Simulation summary

[at 0 K, r²SCAN] Rb3TaO8 in I-42m: largest clamped Pockels coefficient r = 1.72 pm/V, largest clamped n³r over the permittivity along the field = 0.63 pm/V, clamped n³r in the best direction = 7.2 pm/V
[at 0 K, r²SCAN] K2NbO3(OH) in Cm: largest clamped Pockels coefficient r = 77.28 pm/V, clamped n³r in the best direction = 573.1 pm/V, largest clamped n³r over the permittivity along the field = 15.87 pm/V